Computed values

Compound & Space group & Functional & Result \\
\hline
cubic Cs$_4$OsH$_6$ & Im$\bar{3}$m & r2SCAN+rVV10 & volume per atom 28.0 Å³/atom \\
tetragonal LaSc$_5$Ag$_4$ & P4/mmm & r²SCAN & optical absorption per unit volume of a small spherical particle in water between 400 and 700 nm 27 μm²/μm³; optical absorption per unit volume of a small spherical particle in water between 700 and 1350 nm 7.2 μm²/μm³ \\
trigonal Ni$_3$Pt$_2$Sn$_4$ & P3m1 & r²SCAN & total DOS at the Fermi energy calculated with SOC 0.43 per eV per atom \\
rhombohedral KYTe$_2$ & R$\bar{3}$m & r2SCAN+rVV10 & average net Bader charge per K atom 0.79 e; average net Bader charge per Y atom 1.89 e; average net Bader charge per Te atom -1.34 e \\
tetragonal ThPuS$_4$ & P4/mmm & r²SCAN & S NQCC (absolute value) 3.82 MHz; highest S NQR frequency 1.95 MHz \\
orthorhombic K$_2$SrF$_4$ & Pbam & r²SCAN & Sr NQCC (absolute value) 52.7 MHz; highest Sr NQR frequency 8.79 MHz \\
orthorhombic Zr$_3$Se & Pnma & r²SCAN & volume per atom 20.8 Å³/atom \\
Y8RhGe3Te4 & R-3m & r2SCAN+rVV10 & distance between the nearest yttrium and rhodium atoms 2.84 Å; distance between the nearest yttrium and germanium atoms 2.87 Å; distance between the nearest yttrium and tellurium atoms 3.13 Å \\
orthorhombic Nd$_2$AuP$_3$ & Pnma & r²SCAN & product of resistivity and electron mean free path along the least favourable axis 275 ×10⁻¹⁶ Ω m² \\
Pu3TeCl7 & P3m1 & r2SCAN+rVV10 & electric field gradient V$_{zz}$ at Te 4.51 ×10²¹ V/m²; asymmetry parameter of the electric field gradient at Te 0.00 \\
Eu2SiS4 & P21 & r²SCAN & saturation magnetisation μ_0M_s 0.98 T \\
orthorhombic Au$_3$Ga$_2$Al & Pmmn & r²SCAN & bare conduction-electron plasma energy E$_p$ 6.35 eV; lowest unscreened intraband plasma energy over electric-field directions 6.16 eV; first (lowest) plasmon energy 11.94 eV; plasmonic FOM (−Re ε/Im ε) at 633 nm 0.29; solar absorptance at zero transmittance 29 %; T$_{lum}$ (film thickness 10 nm) 13 % \\